{"compound": "4H-SiC", "space_group": "P63mc", "system": "As on Si's site next to interstitial C, 4H polytype, charge 0, spin 1/2, on the hexagonal site of Si, about Cs symmetry, nucleus: C with 1 C at 1.40 Å and 3 Si at 1.83 to 1.88 Å, 1.4 Å from the atom with the most spin", "method": "HSE06", "smallest-magnitude principal value of the ¹³C hyperfine tensor [MHz]": -16.0, "A(¹³C) principal value (second largest in magnitude) [MHz]": -18.6, "¹³C hyperfine principal value Azz (largest in magnitude) [MHz]": 21.8, "core contribution to A_iso(¹³C) [MHz]": -12.9}